First-principles data

DFT-PBEsol gives NbZr₂CN₂ [P3m1, #156] an in-plane ρλ product of 8.916 10⁻¹⁶ Ω m², a c-axis resistivity–mean free path product of 10.79 10⁻¹⁶ Ω m², a Poisson's ratio from the Hill-averaged bulk and shear moduli of 0.239, a longitudinal acoustic velocity (polycrystalline average) of 8.247 km s⁻¹, a transverse wave speed cT in a polycrystalline solid of 4.832 km s⁻¹ and an elastic-constant Debye temperature TD of 704.9 K.